Rh [Fm-3m, #225], type A step (close-packed edge, {100}-type riser) between (111) terraces, unreconstructed, one layer high by r2SCAN+rVV10 on rescaled PBEsol geometries (remark: not checked against measurements; run without spin, though a magnetic state lies lower; not resolved from the numerical error) -> A in the step energy per length β(w) = β0 + A/w² (w = terrace width) 128 meV Å